compound & system & functional & Si–N(leaving group) distance [Å] & magnitude of the imaginary vibrational frequency [1/cm] \\
\hline
the fifth transition state in the aqueous cleavage of the Si-N bond of Si(NH2)3-NHSiH3 (a cluster model of silicon nitride) by HF with H3PO4 & 3 further explicit waters, etchant at 1 mol/L, its parts already together, associative path; at this point: H transfer & B3LYP-D4/C-PCM & 1.875 & 863 \\